Simulation summary

Formula, Case, Theory, Remark, "Binding energy of 3 H atoms relative to separate interstitials 6.0 Å into amorphous InGaZnO4 (positive if bound), Fermi level in the middle of the amorphous InGaZnO4 band gap [eV]", "E_bind (>0 if bound) with respect to 3 separate H_i at 6.0 Å inside a-InGaZnO4, E_F at the a-InGaZnO4 conduction-band minimum [eV]"
Ga vacancy decorated with 3 H near the a-SiO2/a-InGaZnO4 heterointerface, "2.6 Å deep in a-InGaZnO4, measured from interface 1", r2SCAN meta-GGA, one site in one model; includes a wider rearrangement of the stack; not checked against measurements, 1.99, 1.99